Simulation summary

4H-SiC, osmium atom occupying a silicon lattice site (Os_Si), 4H polytype, charge -1, spin 1/2, on the hexagonal site of Si, about Cs symmetry, nucleus: Si with 4 C at 1.85 to 1.90 Å, 3.09 Å from the atom with the most spin, mean of 2 alike
functional: DD-PBE0 on HSE06 geometries
spin density integrated over the atom's Voronoi cell: 0.044 electrons

monoclinic HfO2, zirconium-vacancy pair (Zr_Hf–V_O), charge +1, spin 1/2, on the O site with 3 Hf at a mean 2.08 Å, about C1 symmetry, nucleus: Hf with 6 O at 2.03 to 2.22 Å, 3.43 Å from the atom with the most spin
functional: HSE06
spin density integrated over the atom's Voronoi cell: 0.183 electrons
Ns↑ − Ns↓ in the atom's PAW sphere: 0.002 electrons
local p-channel spin population (PAW-sphere projection): 0.005 electrons
Nd↑ − Nd↓ in the atom's PAW sphere: 0.081 electrons